LaAgSb (No. 194) by r²SCAN+rVV10 -> ε2^inter(3 eV) 14, ε2^inter(5 eV) 8.7
Sc₄Bi₃Te (No. 65) by r²SCAN+rVV10 -> ε2^inter(0.5 eV) 7.4, ε2^inter(0.75 eV) 9.1, ε2^inter(1 eV) 10, ε2^inter(1.25 eV) 11, ε2^inter(1.5 eV) 12, ε2^inter(2 eV) 14
LaMgPt₂Ge₂ (No. 164) by r²SCAN -> ε2^inter(0.5 eV) 27, ε2^inter(0.75 eV) 31, ε2^inter(1 eV) 22, ε2^inter(1.25 eV) 16, ε2^inter(1.5 eV) 13, ε2^inter(2 eV) 9.7
TiNi3Pt4 (I4/mmm) by r²SCAN -> ε2^inter(0.5 eV) 84, ε2^inter(0.75 eV) 78, ε2^inter(1 eV) 66, ε2^inter(1.25 eV) 48, ε2^inter(1.5 eV) 40, ε2^inter(2 eV) 31
YHgIn₂ (No. 123) by r²SCAN -> ε2^inter(0.5 eV) 21, ε2^inter(0.75 eV) 45, ε2^inter(1 eV) 61, ε2^inter(1.25 eV) 67, ε2^inter(1.5 eV) 45, ε2^inter(2 eV) 23
Sc₂ZrRu₃ (No. 164) by r²SCAN -> ε2^inter(0.5 eV) 24, ε2^inter(0.75 eV) 15, ε2^inter(1 eV) 5.3, ε2^inter(1.25 eV) 4.5, ε2^inter(1.5 eV) 9.9, ε2^inter(2 eV) 17
PdRhTe (No. 62) by r²SCAN -> ε2^inter(3 eV) 10, ε2^inter(5 eV) 5.4
SrTiRhP₂ (No. 119) by r²SCAN -> ε2^inter(0.5 eV) 16, ε2^inter(0.75 eV) 21, ε2^inter(1 eV) 18, ε2^inter(1.25 eV) 14, ε2^inter(1.5 eV) 13, ε2^inter(2 eV) 9.6
AuInSb (No. 156) by r²SCAN+rVV10 -> ε2^inter(3 eV) 7.7, ε2^inter(5 eV) 2.4
Sr₃In₃Al₂ (No. 12) by r²SCAN -> ε2^inter(3 eV) 9.4, ε2^inter(5 eV) 3.9
Cs₃YTh₂S₆ (No. 12) by r²SCAN+rVV10 -> ε2^inter(0.5 eV) 0.27, ε2^inter(0.75 eV) 6.2, ε2^inter(1 eV) 4.4, ε2^inter(1.25 eV) 2.4, ε2^inter(1.5 eV) 1.7, ε2^inter(2 eV) 1.9
AgAu₆Sb (No. 69) by r²SCAN -> ε2^inter(0.5 eV) 69, ε2^inter(0.75 eV) 70, ε2^inter(1 eV) 55, ε2^inter(1.25 eV) 38, ε2^inter(1.5 eV) 26, ε2^inter(2 eV) 17
Sc₃Pd₁₂Sb (No. 123) by r²SCAN -> ε2^inter(0.5 eV) 45, ε2^inter(0.75 eV) 37, ε2^inter(1 eV) 29, ε2^inter(1.25 eV) 25, ε2^inter(1.5 eV) 23, ε2^inter(2 eV) 25
La₃Cu₂In₃ (No. 189) by r²SCAN -> ε2^inter(0.5 eV) 45, ε2^inter(0.75 eV) 52, ε2^inter(1 eV) 50, ε2^inter(1.25 eV) 40, ε2^inter(1.5 eV) 27, ε2^inter(2 eV) 18
Y3Ag4Sn4 (Immm) by r²SCAN -> ε2^inter(3 eV) 19, ε2^inter(5 eV) 6.8
Ca3Mg2Pt3In (Amm2) by r²SCAN -> ε2^inter(0.5 eV) 65, ε2^inter(0.75 eV) 39, ε2^inter(1 eV) 27, ε2^inter(1.25 eV) 25, ε2^inter(1.5 eV) 25, ε2^inter(2 eV) 15
Pd₈Sn (No. 139) by r²SCAN -> ε2^inter(3 eV) 9.7, ε2^inter(5 eV) 5.5
La₂RhPd (No. 11) by r²SCAN -> ε2^inter(3 eV) 14, ε2^inter(5 eV) 8.5
Y₄SnCBi (No. 63) by r²SCAN -> ε2^inter(3 eV) 11, ε2^inter(5 eV) 9.0
YNi₂Ge₂ (No. 129) by r²SCAN -> ε2^inter(3 eV) 8.9, ε2^inter(5 eV) 9.9
Y₂MgSn (No. 123) by r²SCAN -> ε2^inter(3 eV) 14, ε2^inter(5 eV) 7.6
Cs₃Pb₄F₁₂ (No. 229) by r²SCAN -> ε2^inter(3 eV) 0.10, ε2^inter(5 eV) 0.82
Ca₃Pt₂ (No. 164) by r²SCAN -> ε2^inter(0.5 eV) 27, ε2^inter(0.75 eV) 32, ε2^inter(1 eV) 41, ε2^inter(1.25 eV) 29, ε2^inter(1.5 eV) 17, ε2^inter(2 eV) 6.8
LaPd₆Si₆ (No. 72) by r²SCAN -> ε2^inter(0.5 eV) 39, ε2^inter(0.75 eV) 39, ε2^inter(1 eV) 34, ε2^inter(1.25 eV) 29, ε2^inter(1.5 eV) 25, ε2^inter(2 eV) 19